Computed values

When a surface W atom (bonded to 10 W, and to Mo of the adsorbate; level with the adsorbate-free surface's top heavy atom; one of 2 alike) beside the adsorbed product of the step MoCl3* → MoCl2* + Cl* (earlier: MoCl5 dissociates at its bond to Cl, then the fragment gives Cl to the face) on pristine W(110) (surface coverage 0.88 nm⁻²) is calculated with r2SCAN ΔSCF on r2SCAN+rVV10 geometries (remark: its lab check passed, but had no case like this; one Cl had left the Mo atom beforehand, which the equation doesn't show; the product may have lower forms), the W 4f7/2 BE (vs. EF, one-point calibration to experiment) is 31.01 eV, the EB(W 4f7/2) − EB(substrate W 4f7/2) is -0.38 eV, the W 4f7/2 initial-state shift vs. the substrate line is -0.36 eV and the final-state (screening) contribution to the W 4f7/2 binding energy shift from the substrate line is -0.02 eV.